We ran r2SCAN+rVV10 on BiIn2Te4 in P4/nnc, No. 126 and found that its single-axis rms displacement u_rms (Bi, 298 K) is 0.137 angstrom, its single-axis rms displacement u_rms (In, 298 K) is 0.136 angstrom and its single-axis rms displacement u_rms (Te, 298 K) is 0.132 angstrom.
When free holes in hexagonal Dy(OH)3 in P63/m, No. 176 is calculated with HSE06 hybrid DFT, the Seebeck coefficient (1e+18 cm⁻³ doping, 600 K) is 634 μV K⁻¹, the Seebeck coefficient (1e+19 cm⁻³ doping, 600 K) is 437 μV K⁻¹, the Seebeck coefficient (1e+20 cm⁻³ doping, 600 K) is 248 μV K⁻¹ and the Seebeck coefficient (1e+21 cm⁻³ doping, 600 K) is 114 μV K⁻¹.
We ran r2SCAN meta-GGA on SrB6 in Pm-3m, No. 221 and found that its single-axis rms displacement u_rms (Sr, 298 K) is 0.078 angstrom and its single-axis rms displacement u_rms (B, 298 K) is 0.063 angstrom.
When Sr3P4 in Fdd2, No. 43 (at 600 K) is calculated with r2SCAN+rVV10, the median phonon mean free path for heat conduction is 23 nm, the median speed of heat-carrying phonons is 2.7 km/s and the median τ of heat-carrying phonons is 7.8 ps.
We ran r2SCAN meta-GGA on Ba2LaTaO6 in C2/m, No. 12 (remark: without LO-TO splitting) and found that its highest-frequency Γ mode without LO–TO splitting is 784 cm^-1.
We ran r2SCAN meta-GGA on RbTlMgF4 in I4mm, No. 107 (at 300 K) and found that its 100 × F_cubic/F_harmonic at classical thermal displacements is 20, its percentage of the inverse lifetime of heat-carrying phonons due to four-phonon collisions is 23 and its coherence contribution to lattice thermal conductivity in percent is 17.
We ran r2SCAN+U on BaMo2(P2O7)2 in C2/c, No. 15 (at 300 K) and found that its intragranular κ_lat along the a axis (grain size 100 nm) is 1.5 W/(m K), its κ_L along b in a single 100 nm grain is 0.97 W/(m K) and its c-axis lattice thermal conductivity of a single 100 nm grain is 1.4 W/(m K).
When ZnPSeS2 in C2/m, No. 12 is calculated with r2SCAN+rVV10, the zinc phonon band centre is 102 cm^-1, the phosphorus phonon band centre is 402 cm^-1, the selenium phonon band centre is 147 cm^-1 and the sulfur phonon band centre is 246 cm^-1.
We ran r2SCAN+U on Zn2Mn3O8 in C2/m (at 300 K) and found that its median phonon mean free path for heat conduction is 76 nm, its median speed of heat-carrying phonons is 4.1 km/s and its median τ of heat-carrying phonons is 16 ps.
We ran r2SCAN+U on YCoTeO6 in P-31c, No. 163 (at 600 K) and found that its median phonon mean free path for heat conduction is 22 nm, its median speed of heat-carrying phonons is 3.4 km/s and its median τ of heat-carrying phonons is 6.0 ps.
When electrons in Ag5(PO4)F2 in Amm2 is calculated with HSE06+SOC, the Seebeck coefficient (1e+18 cm⁻³ doping, 600 K) is -482 μV K⁻¹, the Seebeck coefficient (1e+19 cm⁻³ doping, 600 K) is -287 μV K⁻¹ and the Seebeck coefficient (1e+20 cm⁻³ doping, 600 K) is -116 μV K⁻¹.
When Sr2Sn3O8 in C2/m (at 300 K) is calculated with r2SCAN meta-GGA, the 50% thermal conductivity accumulation frequency at 100 nm grain size is 74 cm^-1 and the 90% thermal conductivity accumulation frequency at 100 nm grain size is 188 cm^-1.